First-principles data

1. hexagonal Au$_3$Zn [P$\bar{6}$m2], point defect Cd$_\text{Zn}$, substitution level 1/9: r2SCAN (remark: doubtful) density of states within about 0.4 eV of the Fermi energy 0.360 states/eV per atom
2. tetragonal Ba$_3$In$_2$O$_4$S$_2$ [I4/mmm], (101) face, 12.7 Å thick film: optPBE-vdW (remark: doubtful: it includes the strain energy of another functional's geometry) surface formation energy 0.8 J m⁻²
3. tetragonal Ca$_4$Au$_3$Sb [I4/mmm], point defect Ag$_\text{Au}$ (14-fold site), substitution level 1/12: r²SCAN+rVV10 density of states within about 0.4 eV of the Fermi energy 0.431 states/eV per atom
4. Sc3Ru2Ir [P-3m1], (10-10) surface, 7.8 Å film: HSE06 (remark: doubtful: it includes the strain energy of another functional's geometry) surface formation energy 2.3 J m⁻²
5. tetragonal CaMnIrGe$_2$ [I$\bar{4}$m2], (100) face, 6.0 Å thick film: HSE06 calculated bandgap energy 0.0 eV
6. thortveitite-type In$_2$Ge$_2$O$_7$, point defect Pd$_\text{Ge}$, substitution level 1/6: MS1 (remark: doubtful: it includes the strain energy of another functional's geometry) substitution energy 5.9 eV
7. cubic NiBi$_2$ [Pa$\bar{3}$], (110) face, 9.2 Å thick film: HSE06 density of states within about 0.2 eV of the Fermi energy 0.397 states/eV per atom
8. W$_2$S$_3$Te, point defect Se$_\text{S}$ (site 2 of 3) in a sheet, with 16.7% selenium: HISS (remark: doubtful: the k-mesh, or the interpolation on it, may be too coarse) electron affinity (EA) 4.2 eV
9. tetragonal Ca$_3$PbCu$_4$As$_4$F$_4$ [I4mm]: LDA (remark: doubtful: it includes the strain energy of another functional's geometry) ΔE$_{mix}$ vs. P4/nmm CaCuAsF and P4/nmm PbCuAsF -3.950 meV per atom
10. AgH3NBr [P21/m], (010) surface, 14.8 Å film: PBEsol E$_{vac}$ − E$_{VBM}$ 5.2 eV
11. monoclinic Cd$_2$Hg$_2$ZnS$_5$ [Cm], (010) face, 4.1 Å thick film: r2SCAN electron affinity (EA) 3.9 eV
12. TaWGe [P-62m], (10-10) surface, 18.3 Å film: HSE06 calculated bandgap energy 0.0 eV
13. rhombohedral ZnAlSbTe [R3m], (11$\bar{2}$0) face, 4.3 Å thick film: HSE06 calculated bandgap energy 2.5 eV
14. rhombohedral Sc$_2$SbTe [R$\bar{3}$m], neutral point defect Te$_\text{Sc}$, simulation box of 28 atoms: HISS density of states within about 0.4 eV of the Fermi energy 0.290 states/eV per atom
15. Ta2Mo3S10 [Cm], sheet, 1 layer: rev-vdW-DF2 electron work function 6.0 eV
16. rhombohedral Ta$_2$WB$_6$ [R$\bar{3}$m]: r2SCAN compression modulus 309 GPa
17. orthorhombic Ca$_2$SnO$_4$ [Pbam], point defect Na$_\text{Sn}$, substitution level 1/4: PBEsol total spin moment per cell 3 μB, maximum atom-resolved spin moment 0.515 μB
18. Sc8Ru2Al [Cm], Y substituting for Sc (5-fold site), 1 in 24: rev-vdW-DF2 (remark: doubtful: it includes the strain energy of another functional's geometry) substitution energy 0.1 eV
19. trigonal SrYZn$_2$Ga$_2$ [P$\bar{3}$m1], (11$\bar{2}$0) face, 6.7 Å thick film: HISS (remark: doubtful: it includes the strain energy of another functional's geometry) surface formation energy 1.3 J m⁻²
20. VCr3Fe5 [Imm2]: r2SCAN (remark: doubtful) formation energy from the elements 0.2 eV atom⁻¹
21. orthorhombic Ca$_2$LaCu$_4$Si$_4$ [Immm], neutral point defect Cu$_\text{Si}$ (3-fold site), vs. pure elements, 33 atoms/cell: LDA (remark: doubtful: it includes the strain energy of another functional's geometry) E$_f$ 1.3 eV
22. monoclinic Ti$_2$Fe$_3$Pt$_4$ [C2/m]: PBEsol+SOC total magnetic moment per atom 0.8 μB per atom
23. D03 Ta3W [Fm-3m], (110) surface, 9.2 Å film: HSE12 calculated bandgap energy 0.0 eV
24. orthorhombic ZnTe [Pmmn], (010) face, 19.8 Å thick film: PBEsol+D3(BJ) electron affinity (EA) 3.8 eV [expt.: ZnTe (F-43m): electron affinity = 3.5 eV (300 K)]
25. orthorhombic SiAs$_2$, point defect Ga$_\text{Si}$ (site 1 of 2), substitution level 1/16: HSE06+D3(BJ) calculated largest eigenvalue gap in the neighborhood of the Fermi level 0.870 eV, calculated energy separation between the highest filled and lowest empty states 0.000 eV
26. La2NiO4 [Cmce]: vdW-DF2 (remark: doubtful: the moment doesn't fit the electron count, so bands are partly filled on this k-mesh) calculated energy separation between the highest filled and lowest empty states 0.000 eV
27. orthorhombic YNbIr$_2$Sb$_2$ [Pmn2$_1$]: LDA hole effective mass (harmonic mean over directions) 0.525 m0
28. monoclinic CaAgTeCl [C2/m]: r²SCAN+D3(BJ) atomic volume 26 Å³ per atom
29. trigonal PdCo$_2$NiGe$_2$ [P3m1], (11$\bar{2}$0) face, 8.0 Å thick film: HSE06 calculated bandgap energy 0.0 eV
30. monoclinic LiH$_3$NI [P2$_1$]: PBEsol+SOC calculated largest eigenvalue gap in the neighborhood of the Fermi level 3.787 eV, calculated energy separation between the highest filled and lowest empty states 3.787 eV
31. IrZn8, (100) film, about 8 Å thick ({110} on the underlying cubic axes), with Ag for the outermost Zn: HSE06 electron work function 4.1 eV
32. MgY8S4 [I4/m], (101) surface, 7.3 Å film: LDA density of states within about 0.2 eV of the Fermi energy 0.905 states/eV per atom